[optB88-vdW] Fe5Ni [Cmmm], biaxial ε∥ = +1.5%, (001) plane: magnetic moment = 2.27 μB per atom
[PBE+rVV10L] TiMn3O6 [R3]: magnetic moment = 0.30 μB per atom
[PBEsol] InVSe4 [P2_1/c]: magnetic moment = 0.24 μB per atom
[PBEsol] TiScO3 [R3c]: magnetic moment = 0.18 μB per atom
[r2SCAN+rVV10] CrTiCN [Cm]: magnetic moment = 0.00 μB per atom
[LAK] Fe2TiO5 (iron(III) titanate) [Cmc2_1]: magnetic moment = 0.00 μB per atom
[r2SCAN] CoIr3 [Pmmm]: magnetic moment = 0.47 μB per atom
[PBEsol+U] Ruddlesden–Popper dipotassium nickel tetrafluoride, biaxial ε∥ = -1.2%, (001) plane: magnetic moment = 0.29 μB per atom